DFT results

## amorphous InGaZnO4 quenched at 3 K/ps, O atom (bonded to 1 In, 1 Ga and 1 Zn; to 1 In, 1 Ga and 2 Zn without the defect; 2.36 Å from the defect) at an O vacancy holding two H (charge 0; as two H on metals; the missing O was bonded to 1 In, 1 Ga and 2 Zn; nearest metals Ga at 1.9 Å, Zn at 2.2 Å, In at 2.4 Å, Zn at 2.5 Å and Ga at 3.5 Å)
HSE06 on r2SCAN geometries results
remark: such values missed their lab check; a learned potential made the glass
¹⁷O quadrupolar coupling constant C_Q: -2.72 MHz

## amorphous In-Ga-Zn-O (In:Ga:Zn = 4:2:3), O atom (bonded to 2 In and 1 Ga; 2.46 Å from the defect) at an O vacancy (charge +2; the missing O was bonded to 1 In, 2 Ga and 1 Zn; nearest metals In at 2.2 Å, Ga at 2.2 Å, Ga at 2.4 Å, Zn at 3.1 Å and Ga at 3.2 Å)
HSE06 on r2SCAN geometries results
remark: such values missed their lab check; a learned potential made the glass; the structure isn't a minimum in HSE06
¹⁷O quadrupolar coupling constant C_Q: 5.95 MHz

## amorphous In-Ga-Zn-O (In:Ga:Zn = 2:2:1), O atom (bonded to 2 In and 1 Ga; 3.56 Å from the defect) at interstitial H (charge -1; as H on metal; nearest metals In at 1.7 Å, In at 3.1 Å, In at 3.2 Å, Ga at 3.4 Å and Ga at 3.5 Å)
HSE06 on r2SCAN geometries results
remark: such values missed their lab check; a learned potential made the glass; usually not the lowest form at this charge; includes a lasting rearrangement of the glass
¹⁷O quadrupolar coupling constant C_Q: 5.39 MHz

## amorphous In-Ga-Zn-O (In:Ga:Zn = 1:3:2), O atom (bonded to 2 Ga and 1 Zn; to 3 Ga without the defect; 1.81 Å from the defect) at an O vacancy holding two H (charge +2; as one H on metal and a hydroxyl; the missing O was bonded to 2 Ga and 1 Zn; nearest metals Ga at 1.7 Å, Zn at 1.9 Å, Ga at 2.5 Å, Ga at 3.1 Å and In at 3.5 Å)
r2SCAN results
remark: such values missed their lab check; a learned potential made the glass
¹⁷O quadrupolar coupling constant C_Q: 5.14 MHz
quadrupolar asymmetry parameter η_Q: 0.28